orthorhombic Cs2Rh2NiS4 (Fmmm, no. 69) by DFT (PBEsol) => atomic volume 24.5 Å³/atom
orthorhombic AlO (Imm2, no. 44) by vdW-DF2 => atomic volume 15.6 Å³/atom
SrCaPt4Sb4 (P4mm), +3% biaxial strain in the (001) plane by DFT (r2SCAN) => lattice constant a 4.821 angstrom, unit cell dimension c 10.13 angstrom, theoretical density 9.833 g/cm^3, average distance from each atom to its closest neighbor 2.809 angstrom, shortest Sb–neighbor distance in the first coordination shell 2.604 angstrom, maximum distance from Sb to its first-shell neighbors 2.726 angstrom
EuOBr (P4/nmm), +2.4% uniaxial strain along [001], other dimensions held by r2SCAN+D3(BJ) => magnetic moment 2.00 Bohr magnetons per atom
orthorhombic Fe5Co5PtNi (Imm2, no. 44), biaxially strained by +1% in the (001) plane, cell otherwise fixed by DFT (PBEsol) (remark: doubtful) => E_strained − E_unstrained 2.843 meV per atom
tetragonal Mg2SnSiN4 (I-4, no. 82) by MACE-MPA-0 (machine-learned potential) => minimum optical phonon frequency ω_min at the Γ point (imaginary modes negative) 201.8 cm-1
rhombohedral Li3CuBr6 (R3, no. 146) by PBEsol+U+D3(BJ) => maximum atom-resolved spin moment 0.540 μB
tetragonal YMnPdGe2 (I-4m2, no. 119) by DFT (r2SCAN) (remark: doubtful: it includes the strain energy of another functional's geometry) => ΔEf -0.74 eV atom⁻¹
rhombohedral CaCrCl6 (R-3, no. 148) by DFT (r2SCAN) (remark: doubtful: two programs disagree under PBEsol) => theoretical density 2.635 g/cm^3, lattice constant a 6.266 angstrom
triclinic C2H18CdN2O12S2 (P-1, no. 2) by optB86b-vdW => calculated smallest valence-to-conduction band gap at the same k-point 4.951 eV
cubic ZrAuCuIn (F-43m, no. 216) by DFT (PBEsol) => atomic volume 17.6 Å³/atom
cubic NbRhCo4 (F-43m, no. 216), spin-parallel state by DFT (r2SCAN) => density of states N(E) averaged over approximately EF ± 0.2 eV 1.038 states/eV per atom, spin polarization P close to the Fermi level -57.49 %, maximum atom-resolved spin moment 1.851 μB
SrBaSb (I4/mmm) by hybrid DFT (HSE06) => calculated band gap 0.00 eV
Ta2Nb2Cr6CoNi (P2/m) by HSEsol => calculated band gap 0.00 eV
triclinic C10H14O4Pt (P-1, no. 2), (001)-plane biaxial strain: -1% by rVV10 => calculated smallest valence-to-conduction band gap at the same k-point 2.323 eV
scheelite-type BaWO4 (I41/a, no. 88) by DFT (r2SCAN) (remark: doubtful) => me* 1.72 m_e
triclinic C14H30Cl2N4O8 (P1, no. 1), at 2 gigapascals by HSE06+D3(BJ) => calculated smallest valence-to-conduction band gap at the same k-point 6.280 eV
hexagonal CaAgBi (P63mc, no. 186), at 4 gigapascals by r2SCANh (remark: doubtful) => calculated band gap 0.49 eV
tetragonal TiNi2Al5 (I4/mmm, no. 139) by PET-OMat-S (machine-learned potential) => minimum optical phonon frequency ω_min at the Γ point (imaginary modes negative) 159.5 cm-1
rhombohedral KTlInTiCl6 (R3, no. 146), (11-20)-plane biaxial strain: +2% by DFT (r2SCAN) => atomic volume 29.9 Å³/atom
cubic In3GaO (Pm-3m, no. 221) by WC => ΔEf -0.15 eV atom⁻¹
triclinic MgY2Zn2Cd2 (P1, no. 1) by PET-OMat-S (machine-learned potential) => ΔEf -0.29 eV atom⁻¹
monoclinic Nb2MoWSe8 (Pm, no. 6), biaxially strained by +2% in the (001) plane, cell otherwise fixed by DFT-LDA (remark: doubtful: the cells may differ in a second way, such as a distortion that only some of them made, so their differences needn't come from the stated change) => density of states N(E) averaged over approximately EF ± 0.4 eV 0.423 states/eV per atom
CoAg2Cu (P4/mmm) by DFT-LDA => magnetic moment 0.43 Bohr magnetons per atom